[PBEsol] K₂AlF₆, (101̄0)-oriented slab, about 10 Å thick (on the ordered crystal's own axes), with Cs for the outermost K: mean nearest-neighbor separation = 2.029 Å, thickness between the outermost atoms = 8.567 Å, minimum distance d_min from a substitution site to any atom in the rest of the slab = 2.860 Å
[PBEsol] MnFe₈(110) slab (space group I4/mmm, no. 139), 11.8 Å film: work function φ = 5.0 eV
[HSE06] Mg₂GeO₄ (magnesium orthogermanate) (space group Pbam, no. 55): formation energy = -2.3 eV/atom
[PBEsol] Rb₂CaCdF₆ (space group Fm3̄m, no. 225), Al incorporated on the Cd sublattice (Al_Cd), 1 in 4: calculated widest band gap in the vicinity of the Fermi level = 4.963 eV, calculated HOMO-LUMO gap = 0.000 eV